Calculated properties

According to optPBE-vdW, the (100) surface of Ag2AlBO4 in I-4 (7.2 Å thick film) has an ionization potential of 5.76 eV.